Calculated properties

formula  system  functional  remark  log10[uptake rate on Cu(111) / uptake rate on SiOCH] at 150 °C  log10[uptake rate on Cu(111) / uptake rate on SiOCH] at 250 °C  log10[uptake rate on Cu(111) / uptake rate on SiOCH] at 350 °C
bare Cu(111) versus methylated amorphous SiO2 (a model of SiOCH), with 2.8 Si-CH3 and 1.4 OH per nm²  initial uptake of tetrakis(dimethylamido)zirconium with no inhibitor, precursor pressure of 10 Pa  transition-state theory on rev-vdW-DF2//r2SCAN+rVV10 (no better than guessing on published processes)  this method missed its lab check on sticking probabilities; first steps on ideal surfaces, not a film's selectivity; one patch of a glass that a learned potential made; the slab may have a lower form; this approach missed its lab check on selectivity; uptake on Cu(111) may be too high; uptake on SiOCH may be too high  -0.1  -1.1  -2.2